Calculated properties

formula  symmetry  system  functional  substitution energy [eV]
PtTe  R-3m  Al substituting for Pt, 1 in 14  HSE06+D3(BJ)  0.45